compound & symmetry & case & theory & surface energy [J/m2] \\
\hline
monoclinic rubidium silanide & P2₁/m & (001) facet, 13.2 Å thick & r²SCAN+D3(BJ) & 0.26 \\
monoclinic HgSn₃SbAs & P2₁/m & (010) facet, 4.1 Å thick & DFT-r2SCAN & 0.28 \\
orthorhombic Hg₃STe₂ & Imm2 & (100) facet, 6.7 Å thick & PET-OMat-S (machine-learned potential) & 0.12 \\
orthorhombic BaPtIn₂ & Cmcm & (001) facet, 12.0 Å thick & PET-OMat-S (machine-learned potential) & 0.60 \\